DFT results

With r2SCAN+rVV10, we obtain for the reaction O-[C4H12NSi]* + HfCp2Me2 → O-Hf(C5H5)2Me* + [C4H12NSi]Me (HfCp2Me2 = bis(cyclopentadienyl)dimethylhafnium) at a full inhibitor layer of bis(dimethylamino)dimethylsilane (bound by SiMe2(NMe2)2 + H* → SiC4H12N* + C2H7N; 1.7 per nm²), less one molecule per cell, on OH-terminated amorphous HfO$_{2}$ (6.7 OH nm⁻²) (surface cell area 1.19 nm²) (remark: not checked against measurements; an unconfirmed saddle; one patch of a glass that a learned potential made; other bonds change too) a transition-state energy relative to the separated reactants of 1.56 eV and a transition-state energy relative to the adsorbed state of 2.73 eV.
Calculations on the reaction O-H* + HfCl4 → O-HfCl3* + HCl at a full inhibitor layer of butylphosphonic acid (bound by BuPO3H2 + OH* → PC4H10O3* + H2O; 5.4 per nm²), less one molecule per cell, on OH-terminated amorphous Al$_{2}$O$_{3}$ (7.2 OH nm⁻²) (surface cell area 1.11 nm²) with r2SCAN+rVV10 (remark: not checked against measurements; from a constrained structure, not a true saddle; one patch of a glass that a learned potential made; the products lie above the transition state; the reference layer relaxed to a lower form; the slab has a lower form; the top may be a constrained point on the way into the layer) yield a transition-state energy relative to the separated reactants of -0.31 eV and an inhibitor-induced shift in transition-state energy (inhibited minus uninhibited surface, each at its best site) of 1.38 eV.
With optB88-vdW//r2SCAN+rVV10, we obtain for the reaction [C2H3O2]* + HfCp(NMe2)3 → NMe2* + [C2H3O2]Hf(C5H5)(NMe2)2 (HfCp(NMe2)3 = (cyclopentadienyl)tris(dimethylamido)hafnium) at a full inhibitor layer of acetic acid (bound by AcOH + OH* → C2H3O2* + H2O; 3.4 per nm²) on amorphous SiO2 with 4.1 OH per nm² (1.45 nm² cell) (remark: not checked against measurements; an unconfirmed saddle; one patch of a glass that a learned potential made; the slab has a lower form) a transition-state energy relative to the separated reactants of -0.15 eV and a transition-state energy relative to the adsorbed state of 0.87 eV.
Calculations on the reaction [CH3O]* + Ru(EtCp)2 → EtCp* + [CH3O]Ru(EtCp)* (Ru(EtCp)2 = bis(ethylcyclopentadienyl)ruthenium) at a full inhibitor layer of trimethoxy(phenyl)silane (bound by SiPh(OMe)3 → SiC8H11O2* + CH3O*; 1.1 per nm²), less one molecule per cell, on bare TiN(100) (1.78 nm² cell) with r2SCAN+rVV10 (remark: not checked against measurements; an unconfirmed saddle; its electronic state is in doubt) yield a transition-state energy relative to the separated reactants of 1.54 eV and a transition-state energy relative to the adsorbed state of 2.81 eV.
Calculations on the reaction [C4H8O]H* + Ru(EtCp)2 → [C4H8O]Ru(EtCp)* + EtCpH (Ru(EtCp)2 = bis(ethylcyclopentadienyl)ruthenium) at a full inhibitor layer of butanal (bound by butanal + H* → C4H9O*; 3.0 per nm²) on hydroxylated ZrO$_{2}$(-111) in the monoclinic phase, with 4.5 bridging OH/nm² (surface cell area 1.33 nm²) with r2SCAN+rVV10 (remark: not checked against measurements; from a constrained structure, not a true saddle) yield a transition-state energy relative to the separated reactants of 1.32 eV and a transition-state energy relative to the adsorbed state of 2.05 eV.
With r2SCAN+rVV10, we obtain for the reaction Mo(cht)(CO)3 → C10H7MoO3* + H* (by C-H scission; Mo(cht)(CO)3 = tricarbonyl(cycloheptatriene)molybdenum) on bare C54-TiSi2(001) (1.57 nm² cell) (remark: this method missed its lab check on barriers; a lower path may exist; other bonds change too; the slab has a lower form) a transition-state energy relative to the separated reactants of -2.08 eV and a maximum activation energy from any minimum along the reaction path of 1.20 eV.
With rev-vdW-DF2//r2SCAN+rVV10, we obtain for the reaction N-H* + HfCl4 → N-HfCl3* + HCl at a full inhibitor layer of trichloro(propyl)silane (bound by Si(nPr)Cl3 + H* → SiC3H7Cl2* + HCl; 2.6 per nm²), less one molecule per cell, on amorphous Si$_{3}$N$_{4}$ with 4.3×10¹⁴ cm⁻² NH$_{2}$ and 4.3×10¹⁴ cm⁻² NH (surface cell area 1.16 nm²) (remark: not checked against measurements; an unconfirmed saddle; its edge-sharing tetrahedra may be unusually reactive; one patch of a glass that a learned potential made; the slab has a lower form) a transition-state energy relative to the separated reactants of 1.19 eV, a transition-state energy relative to the adsorbed state of 1.62 eV and an inhibitor-induced shift in transition-state energy (inhibited minus uninhibited surface, each at its best site) of 2.25 eV.
Calculations on the reaction AlMe3 → C3H8Al* + H* (by C-H scission; AlMe3 = trimethylaluminium) at a full inhibitor layer of bis(dimethylamino)dimethylsilane (bound by SiMe2(NMe2)2 → SiC6H17N2* + ½ H2; 1.9 per nm²) on bare Ru(0001) (1.57 nm² cell) with optB88-vdW//r2SCAN+rVV10 (remark: not checked against measurements; an unconfirmed saddle; other bonds change too; the inhibitors move aside, over an unknown barrier) yield a transition-state energy relative to the separated reactants of -0.34 eV, a transition-state energy relative to the adsorbed state of 0.74 eV and an inhibitor-induced shift in transition-state energy (inhibited minus uninhibited surface, each at its best site) of 0.76 eV.
Calculations on the reaction [C3H7O]* + HfCl4 → Cl* + [C3H7O]HfCl3 at a full inhibitor layer of isopropanol (bound by iPrOH → C3H7O* + ½ H2; 4.0 per nm²) on clean (110) surface of tungsten (surface cell area 1.48 nm²) with r2SCAN+rVV10 (remark: not checked against measurements; a higher saddle may lie on the way; an unconfirmed saddle) yield a transition-state energy relative to the separated reactants of 0.85 eV and a transition-state energy relative to the adsorbed state of 1.22 eV.
With rev-vdW-DF2 on r2SCAN+rVV10 geometries, we obtain for the reaction Si-N + HCl → Si-Cl + H-N of one molecule with one Si-N bond in amorphous SiCN:H with a hydrogen content of 39 at.% (simulation cell Si$_{36}$N$_{22}$C$_{28}$H$_{54}$) (site-averaged over 3 representative bonds) (remark: barely checked against measurements; the glass is a bond-switching model; probably about 0.2 eV too low, to judge by coupled cluster on molecules; many such bonds gave no path; at some sites a higher saddle may lie on the way) a relative TS energy ΔE$_{TS}$ (w.r.t. the gas-phase reactant and guest-free glass) of 0.57 eV.
Calculations on the reaction AsH3(g) → AsH2* + H* (dissociative adsorption) at the two atoms of one dimer (bare Ge and bare Ge) on clean Si$_{0.75}$Ge$_{0.25}$(001)-(2×1) at the in-plane lattice constant of Si (−1.0% strain) (2.36 nm² supercell) with HSE06-D3(BJ)//r2SCAN+rVV10 (remark: r2SCAN+rVV10 missed its lab check on barriers; one random arrangement of the alloy) yield a transition-state energy relative to the separated reactants of -0.18 eV and a reverse barrier of 1.70 eV.
With r2SCAN+rVV10, we obtain for the reaction [CH3S]* + Mo(CO)6 → [CH3S]Mo(CO)5* + CO at a full inhibitor layer of methanethiol (bound by MeSH → CH3S* + ½ H2; 7.8 per nm²) on clean (110) surface of molybdenum (surface cell area 1.54 nm²) (remark: not checked against measurements; from a constrained structure, not a true saddle) a transition-state energy relative to the separated reactants of 1.81 eV and a transition-state energy relative to the adsorbed state of 2.26 eV.
Calculations on the reaction Si-C + HCl → Si-Cl + H-C of one molecule with one Si-C bond in organosilicate glass (SiCOH) with CH2 as a quarter of its bridges (modelled as Si32C16O48H32) (at one 1.87 Å bond picked for a low transition state, with the attacked Si bonded to 2 O and 2 C, and the leaving C to 2 H and 2 Si at angles of 109°, 110° and 111° to the bond) with rev-vdW-DF2 on r2SCAN+rVV10 geometries (remark: barely checked against measurements; the glass is a bond-switching model; probably about 0.2 eV too low, to judge by coupled cluster on molecules) yield a relative TS energy ΔE$_{TS}$ (w.r.t. the gas-phase reactant and guest-free glass) of 1.18 eV and a transition-state energy above the molecule's lowest state beside the bond of 1.67 eV.
With HSE06-D3(BJ)//r2SCAN+rVV10, we obtain for the reaction O-[C6H11]* + Hf(NMe2)4 → O-Hf(NMe2)3* + [C6H11]NMe2 (Hf(NMe2)4 = tetrakis(dimethylamido)hafnium) at a full inhibitor layer of 3-hexyne (bound by hexyne + H* → C6H11*; 2.8 per nm²), less one molecule per cell, on Cu$_{2}$O(100) slab with 5.6 bridge-bonded OH per nm² (native Cu oxide model) (surface cell area 1.43 nm²) (remark: not checked against measurements; an unconfirmed saddle) a transition-state energy relative to the separated reactants of 1.10 eV and a transition-state energy relative to the adsorbed state of 1.99 eV.
Calculations on the reaction B-O + HF → B-F + H-O of one molecule with one B-O bond in borophosphosilicate glass (BPSG) with 3 B and 2 P atoms per 14 Si atoms (Si$_{28}$B$_{6}$P$_{4}$O$_{75}$ cell) (single representative site, bond length 1.35 Å, bond angle 142° at the leaving O, nearest neighbors 3 O for the attacked B and 1 B and 1 Si for the leaving O) with PBE0-D3(BJ) on r2SCAN+rVV10 geometries (remark: barely checked against measurements; the glass is a bond-switching model; probably about 0.2 eV too low, to judge by coupled cluster on molecules; the highest of 2 saddles) yield a relative TS energy ΔE$_{TS}$ (w.r.t. the gas-phase reactant and guest-free glass) of 0.91 eV and a transition-state energy above the molecule's lowest state beside the bond of 1.27 eV.
Calculations on the reaction Zr(NMe2)4 → C8H23N4Zr* + H* (by C-H scission; Zr(NMe2)4 = tetrakis(dimethylamido)zirconium) at a full inhibitor layer of acetic acid (bound by AcOH → C2H3O2* + ½ H2; 6.7 per nm²), less one molecule per cell, on bare Cu(111) (1.48 nm² cell) with rev-vdW-DF2//r2SCAN+rVV10 (remark: not checked against measurements; an unconfirmed saddle; the inhibitors move aside, over an unknown barrier) yield a transition-state energy relative to the separated reactants of -0.11 eV, a transition-state energy relative to the adsorbed state of 0.50 eV and an inhibitor-induced shift in transition-state energy (inhibited minus uninhibited surface, each at its best site) of 0.57 eV.
Calculations on the reaction [C5H7O2]* + Ru(EtCp)2 → EtCp* + [C5H7O2]Ru(EtCp)* (Ru(EtCp)2 = bis(ethylcyclopentadienyl)ruthenium) at a full inhibitor layer of acetylacetone (enol) (bound by Hacac + OH* → C5H7O2* + H2O; 3.1 per nm²) on OH-terminated amorphous Ta$_{2}$O$_{5}$ (4.7 OH nm⁻²) (surface cell area 1.27 nm²) with rev-vdW-DF2//r2SCAN+rVV10 (remark: not checked against measurements; a higher saddle may lie on the way; from a constrained structure, not a true saddle; one patch of a glass that a learned potential made; the constraint may raise the top; the slab has a lower form) yield a transition-state energy relative to the separated reactants of 3.60 eV.
With r2SCAN+rVV10, we obtain for the reaction O-H* + MoO2Cl2 → O-MoO2Cl* + HCl at a full inhibitor layer of trimethoxy(propyl)silane (bound by Si(nPr)(OMe)3 + H* → SiC5H13O2* + CH4O; 2.0 per nm²), less one molecule per cell, on amorphous TiO2 with 4.1 OH per nm² (1.46 nm² cell) (remark: not checked against measurements; one patch of a glass that a learned potential made) a transition-state energy relative to the separated reactants of -0.23 eV, a transition-state energy relative to the adsorbed state of 1.01 eV, an inhibitor-induced shift in transition-state energy (inhibited minus uninhibited surface, each at its best site) of 0.63 eV, a reaction energy from the separated reactants to the adsorbed products of -0.57 eV and a net reaction energy with reactants and products at infinite separation of -0.12 eV.